We ran r2SCAN+rVV10 on Ba3Rh(CN)3 (space group P63/m) and found that its mean atomic volume is 21.3 Å³ per atom.
When CsTaWO6 (space group Imma) is calculated with r2SCAN+rVV10, the mean atomic volume is 15.5 Å³ per atom.